Calculated properties

Compound & Symmetry & System & Functional & Lowest optical phonon at the zone centre (negative if imaginary) [cm⁻¹] \\
\hline
GeSn & P6_3/mmc & - & GGA-PBE & 64.13 \\
L12 Al3Lu & - & -1% (001) biaxial strain & GGA-PBEsol & 183.9 \\